First-principles data

## CsNO3 in #59
the Bethe-Salpeter equation for an X-ray absorption spectrum (on r2SCAN's bands) results
cross-section at the first peak of the N K edge by the Bethe-Salpeter equation: 7.11 Mb

## Th3P2N2 in #166
the Bethe-Salpeter equation for an X-ray absorption spectrum (on r2SCAN's bands) results
cross-section at the first peak of the N K edge by the Bethe-Salpeter equation: 1.21 Mb

## (N2Se2S)(CF3SO3) in #14
the Bethe-Salpeter equation for an X-ray absorption spectrum (on r2SCAN's bands) results
remark: at one of N's 2 sites
cross-section at the first peak of the N K edge by the Bethe-Salpeter equation: 3.78 Mb

## hexagonal antiperovskite Ba3SbN in P63/mmc
the Bethe-Salpeter equation for an X-ray absorption spectrum (on r2SCAN's bands) results
cross-section at the first peak of the N K edge by the Bethe-Salpeter equation: 2.07 Mb